r2SCAN run on ZnMgPoTe (Cc, no. 9) finished: mean Po-site bond distance (CN = 4) = 2.808 Å